When HfSi4C4Sn [No. 8] (+3% biaxial strain in the (001) plane, other dimensions held) is calculated with DFT-PBEsol, the energy relative to the unstrained cell is 24.32 meV/atom and the mean in-plane stress, positive in tension is 9.001 GPa. We ran optB88-vdW on InGaMgO4 [R3m] (-0.8% biaxial strain in the (0001) plane) and found that its energy relative to the unstrained cell is 1.014 meV/atom and its mean in-plane stress, positive in tension is -2.035 GPa. When ordered Mg0.2Zn0.8S0.2Te0.8 [No. 119] (+4.5% uniaxial strain along [110]) is calculated with SevenNet-0 (machine-learned potential), the energy relative to the unstrained cell is 5.297 meV/atom and the uniaxial stress, positive in tension is 1.399 GPa. When ordered Hg0.8Zn0.2Se0.8Te0.2 [No. 44] (+2% biaxial strain in the (001) plane) is calculated with DFT-PBEsol, the energy relative to the unstrained cell is 2.979 meV/atom and the mean in-plane stress, positive in tension is 0.836 GPa. When ordered Al2Sn0.5Si0.5Te [No. 82] (+1% biaxial strain in the (001) plane) is calculated with DFT-PBEsol, the energy relative to the unstrained cell is 1.232 meV/atom and the mean in-plane stress, positive in tension is 0.727 GPa. When Li10Zn4O9 [P42/nmc] (+1.5% biaxial strain in the (001) plane, other dimensions held) is calculated with rigid-ion Morse (force field), the energy relative to the unstrained cell is 3.611 meV/atom and the mean in-plane stress, positive in tension is 3.861 GPa. When BaRh3Zn2 [P6/mmm] (-1.2% biaxial strain in the (0001) plane) is calculated with vdW-DF-C09, the energy relative to the unstrained cell is 3.303 meV/atom and the mean in-plane stress, positive in tension is -2.737 GPa. We ran PET-MAD-S 1.6 (machine-learned potential) on Pt8Ti [No. 139] (-3% uniaxial strain along [110], other dimensions held) and found that its energy relative to the unstrained cell is 14.92 meV/atom and its uniaxial stress, positive in tension is -10.71 GPa. We ran PET-OMat-S (machine-learned potential) on In2Pt3 [No. 194] (-3% uniaxial strain along [1-100]) and found that its energy relative to the unstrained cell is 10.08 meV/atom and its uniaxial stress, positive in tension is -5.596 GPa. We ran PET-OMat-S (machine-learned potential) on AgGaO2 [Pna21] (+3.6% shear strain between [001] and [010]) and found that its energy relative to the unstrained cell is 1.136 meV/atom and its shear stress is 0.709 GPa. We ran MEAM (force field) on MnFeCo2Ni4 [Pmm2] (-3% biaxial strain in the (001) plane) and found that its energy relative to the unstrained cell is 17.98 meV/atom and its mean in-plane stress, positive in tension is -8.931 GPa. We ran MACE-MPA-0 (machine-learned potential) on Sn2Rh [No. 64] (+1% biaxial strain in the (010) plane) and found that its energy relative to the unstrained cell is 1.961 meV/atom and its mean in-plane stress, positive in tension is 1.491 GPa. When B4N2PSb [Cm] (-3% biaxial strain in the (100) plane) is calculated with r2SCAN+rVV10 (remark: doubtful), the energy relative to the unstrained cell is 26.06 meV/atom. When AlCo7 [No. 225] (+1.6% biaxial strain in the (001) plane) is calculated with SevenNet-l3i5 (machine-learned potential), the energy relative to the unstrained cell is 1.914 meV/atom and the mean in-plane stress, positive in tension is 1.631 GPa. When NiIrFeV [No. 47] (+1% biaxial strain in the (001) plane) is calculated with MACE-MPA-0 (machine-learned potential), the energy relative to the unstrained cell is 2.586 meV/atom and the mean in-plane stress, positive in tension is 3.277 GPa. We ran DFT-PBEsol on SnPbAl2Rb2 [No. 99] (+4.5% shear strain between [110] and [001]) and found that its energy relative to the unstrained cell is 1.894 meV/atom and its shear stress is 0.415 GPa.